PBEsol+DMFT at 600 K with a fixed double counting, paramagnetic run on alpha′-FeCo finished: paramagnet's gap by DMFT = 0.0 eV, largest instantaneous local moment along one axis by DMFT = 2.67 μB, paramagnet's largest lasting local moment along one axis by DMFT = 2.40 μB; vs experimental value: FeCo (phase not stated): band gap 0 eV (metallic, no gap)
HSE06 with spin-orbit coupling run on BaAg2As2 (space group I4/mmm) finished: narrowing of HSE06's band gap by spin-orbit coupling = 0.00 eV
AFQMC on cohesion (against r2SCAN) run on Ba2Ca2As2O (space group #139) finished: correction by AFQMC to the cohesive energy = -0.18 eV per atom
r2SCAN run on ZrMn4Ni15 (space group #123) finished: bulk modulus = 189 GPa
r2SCAN run on Dy3FeSi2 (space group #62) (remark: 4f moments left out) finished: largest atomic moment = 2.31 μB, magnetisation = 0.10 T, size of the spin polarisation at Fermi level = 70 %, lead of parallel spins over the best other order = 18 meV per magnetic atom
r2SCAN+U run on Mg2VO3 (space group #71) finished: density = 4.27 g/cm³, energy above competing phases = 5 meV/atom
r2SCAN run on Li2GeVO5 (space group #129) finished: volume = 11 Å³/atom
r2SCAN+U run on CaMo2O4 (space group #227) finished: bulk modulus = 148 GPa
DD-r2SCANH with spin-orbit coupling run on chalcopyrite MgGeAs2 finished: excess of the least direct gap over the band gap by DD-r2SCANH = 0.00 eV
r2SCAN run on ThRu2Ge2 (space group #139) finished: energy of formation = -0.7 eV/atom
r2SCAN run on NaSbTeO6 (space group #163) finished: net moment = 0.0 μB/atom
r2SCAN run on NbCuSi (space group P4/nmm), (111) surface finished: surface energy = 1.9 J/m2